MnHfN₂ (P3m1) / r²SCAN / gain of a spin spiral over the lowest collinear order 27 meV per magnetic atom / twist of the spin spiral 742 ° per nm / period of the spin spiral 5 Å / angle from collinear of the spiral's nearest spins that turn 60 °